Simulation summary

Within MS-B86bl, a neutral niobium monovacancy (site 3 of 3) in trigonal Nb₃Mo₃CN₅ in P3m1 (48-site supercell) is found to have an electronic density of states near the Fermi level (within about 0.4 eV) of 0.440 states/eV per atom. Within vdW-DF2, substitutional platinum on the palladium site in L12 VPd₃ (substituted fraction x = 1/24) (remark: doubtful) is found to have a total magnetization of the cell of 10.23 μ_B. cubic WRu₂Zn(110) surface in Fm3̄m (6.4 Å slab) was studied in DFT-HSE06 (remark: doubtful: it includes the strain energy of another functional's geometry), where its E_surf equals 2.98 J/m2. hexagonal Ti₄InSiC₂(112̄0) surface in P6̄m2 (7.7 Å slab) was studied in DFT-r2SCAN, where its work function Φ equals 3.34 eV. rhombohedral Ti₃TaC₂N₂(112̄0) surface in R3̄m (7.6 Å slab) was studied in SCAN+rVV10 (remark: doubtful: it includes the strain energy of another functional's geometry), where its E_surf equals 3.53 J/m2. Within DFT-r2SCAN, a neutral indium monovacancy (site 2 of 2) in monoclinic In₂BiSbTe₄ in P2/m (32-site supercell, all Δμ = 0 relative to the elemental phases) (remark: doubtful) is found to have an E_f of 0.10 eV. Within r2SCAN+SOC, substitutional germanium on the silicon site (next to 2 Fe and 7 Zr) in orthorhombic Zr₃Fe₂Si₃ in Cmcm (substituted fraction x = 1/18) (remark: doubtful: it includes the strain energy of another functional's geometry) is found to have a ΔE_sub of 0.16 eV. tetragonal Ta₃Nb₃Co₄Cu₂ in I4/mmm was studied in DFT-r2SCAN, where its cell volume per atom equals 14.2 Å³/atom. Within PET-OMat-S (machine-learned potential), orthorhombic In₂BiTe(001) surface in Cmcm (15.3 Å slab) is found to have an E_surf of 0.16 J/m2. Within DFT-HSE06, tetragonal ordered Hf₀.₅Zr₀.₅Ag(110) surface in P4mm (7.3 Å slab) is found to have a work function Φ of 4.15 eV. rock salt ScSe(110) surface in Fm3̄m (3.8 Å slab) was studied in DFT-HSE06, where its electronic density of states near the Fermi level (within about 0.2 eV) equals 0.615 states/eV per atom. Within PET-OMat-S (machine-learned potential), monoclinic Ti₅CrN₆ in C2/m (remark: not the ground state) is found to have a G_H of 155.3 GPa, a Hill-averaged Young's modulus of 389.1 GPa, a Poisson's ratio (Voigt–Reuss–Hill average) of 0.253, a longitudinal sound speed in the polycrystalline material of 9.237 km s⁻¹, an isotropic aggregate V_S of 5.313 km s⁻¹ and a Debye temperature from elastic constants of 831.1 K. Within DFT-PBEsol, Ni substituting for Li in Na2Li2SrP2 in R-3m (1 in 14) is found to have a total magnetization of the cell of 1 μ_B and a largest atomic spin magnetic moment of 0.542 μ_B. Within DFT-HSE06, the (100) surface of Li3ClI2 in Imm2 (8.6 Å film) is found to have a calculated band-gap energy of 5.51 eV. Within DFT-r2SCAN, tetragonal LaSc₂Al₂ in P4/mbm is found to have a cell volume per atom of 23.0 Å³/atom. monoclinic VNi₅(110) surface in C2/m (12.5 Å slab) was studied in DFT-r2SCAN, where its work function Φ equals 4.81 eV. Zr2Sn in Pnma was studied in v2-sregTM, where its electronic density of states near the Fermi level (within about 0.4 eV) equals 0.868 states/eV per atom. Within HISS+SOC, orthorhombic CdTe(010) surface in Pbca (18.4 Å slab) is found to have a CBM depth below vacuum of 3.74 eV. Experimentally, CdTe (F-43m) has an electron affinity of 4.28 eV (p-type). orthorhombic TiRhSi(100) surface in Pnma (12.4 Å slab) was studied in rev-vdW-DF2, where its work function Φ equals 3.61 eV. Substitutional zinc on the silver site in cubic Ag₃NbS₄ in P4̄3m (substituted fraction x = 1/12) was studied in DFT-r2SCAN, where its ΔE_sub equals -0.05 eV. monoclinic PdNiSb₄ in P2₁/c was studied in GAM, where its cell volume per atom equals 23.0 Å³/atom. Within WC, Cd substituting for Tl in LuTlS2 in R-3m (1 in 7) (remark: doubtful: it includes the strain energy of another functional's geometry) is found to have a ΔE_sub of 1.18 eV. Substitutional iridium on the lead site (6-fold site) in minium (Pb₃O₄) (substituted fraction x = 1/12) was studied in DFT-r2SCAN, where its total magnetization of the cell equals 1 μ_B and its largest atomic spin magnetic moment equals 0.525 μ_B. Within r2SCAN+rVV10, a neutral germanium-on-iridium antisite in cubic TiMnIrGe in F4̄3m (32-site supercell) is found to have a calculated width of the largest electronic gap close to E_F of 0.271 eV and a calculated E_LUMO − E_HOMO of 0.271 eV.